Calculated properties

Compound, System, Theory, Remark, "log10 of the reactive sticking coefficient at 300 °C, neglecting site blocking by the layer"
reaction SiH3N(CH3)2* → N(CH3)2* + SiH3* on Si-terminated IrSi(011) (axes b < a < c) precovered with 5.1 F per nm², cell cross-section 1.57 nm^2, harmonic transition-state theory on optB88-vdW//rev-vdW-DF2, "the same calculation in rev-vdW-DF2 missed its lab check on clean surfaces' barriers; the surface itself rearranges; any barrier to entering the layer is left out; only an estimate, as no saddle converged; may be too fast, as any rise to the separated fragments isn't counted", -3.5